At the HSE06 level, EuMn2P2 (P-3m1, No. 164) shows a net magnetization of 3.39 Bohr magnetons per atom.